Ni3Ir8 intermetallic (C2/m) | DFT-r2SCAN | elastic stiffness C46: 5.6 GPa